DFT results

| Compound | System | Method | Remark | Result |
|---|---|---|---|---|
| the aqueous oxidation of the Si-H bond of Si(OH)3-H by HO2⁻ | 3 further explicit waters, etchant at 1 mol/L, multistep oxidation | ωB97M-V/SMD//B3LYP-D4 | this method missed its lab check | Gibbs energy change ΔG for forming the prereaction complex from the separated reactants at 25 °C -9.5 kJ mol⁻¹; free energy of the Si–O bond-forming transition state TS1 relative to the isolated reactants at 25 °C 15.2 kJ mol⁻¹; free energy ΔG of the reaction intermediate referenced to infinitely separated reactants (adduct, 25 °C) 3.2 kJ mol⁻¹; ΔG(separated reactants → product complex) at 25 °C -451.9 kJ mol⁻¹ |
| aqueous cleavage of the Si-O bond of SiF3-OSO2OH (a cluster model of SiO2 in sulfuric acid) by water (helped by H3PO4) | 3 further explicit waters, etchant at 1 mol/L, associative path | LC-ωPBE-D3(BJ)/SMD//B3LYP-D4 | this method missed its lab check | Gibbs energy change ΔG for forming the prereaction complex from the separated reactants at 25 °C -48.2 kJ mol⁻¹; free energy of the Si–O bond-forming transition state TS1 relative to the isolated reactants at 25 °C -32.7 kJ mol⁻¹; G(first intermediate, adduct) − G(separated reactants) at 25 °C -61.5 kJ mol⁻¹; G_rel(TS2) at 25 °C (Si–O bond making, isolated reactants = 0) -30.1 kJ mol⁻¹; Gibbs free energy of the second intermediate (adduct) relative to the separated reactants at 25 °C -67.1 kJ mol⁻¹; ΔG(INT3, adduct) vs. separated reactants at 25 °C -56.4 kJ mol⁻¹ |
| SiGe cluster model Ge(GeH3)2(SiH3)-H undergoing Ge-H oxidation by aqueous HO2⁻ | 3 further explicit waters, etchant at 1 mol/L, one-step oxidation | r2SCAN-D4/SMD//B3LYP-D4 | this method missed its lab check | Gibbs energy change ΔG for forming the prereaction complex from the separated reactants at 25 °C 14.4 kJ mol⁻¹; ΔG(separated reactants → TS, 25 °C) for concerted formation of Ge–O and H–O and cleavage of Ge–H and O–O 66.7 kJ mol⁻¹; ΔG(separated reactants → product complex) at 25 °C -332.6 kJ mol⁻¹ |
| the aqueous cleavage of the Zr-O bond of Zr(OH)3-OSi(OH)3 (a cluster model of a silicate of Zr) by acid hydrolysis with H3O⁺ | 3 further explicit waters, etchant at 1 mol/L, hydrolysis | r2SCAN-D4/SMD//B3LYP-D4 | this method missed its lab check; includes the metal's uptake of water; the metal may hold too few waters; forms with a further bridge, which can be much lower, were left out | Gibbs energy change ΔG for forming the prereaction complex from the separated reactants at 25 °C -55.9 kJ mol⁻¹; free energy barrier to Zr–O bond breaking measured from the isolated reactants at 25 °C 1.1 kJ mol⁻¹; ΔG(separated reactants → product complex) at 25 °C -32.3 kJ mol⁻¹ |